{"formula": "Ba6SnO8", "sg": "Fm-3m", "case": "+1.5% biaxial strain in the (001) plane", "xc": "SCAN0", "computed band gap [eV]": 3.6}
{"formula": "Zn2AuAl", "sg": "No. 123", "xc": "MACE-MPA-0 (machine-learned potential)", "formation energy [eV/atom]": -0.1}
{"formula": "Co2PtNi3", "sg": "No. 156", "case": "-1.2% equibiaxial strain in (0001)", "xc": "PBEsol", "volume [Å³/atom]": 11}
{"formula": "C12H24N2S2", "sg": "No. 2", "xc": "HSE06+D3", "lattice constant a [Å]": 4.631, "lattice constant b [Å]": 6.090, "lattice constant c [Å]": 13.97, "density [g/cm³]": 1.209, "mean distance to the nearest neighbour [Å]": 1.125}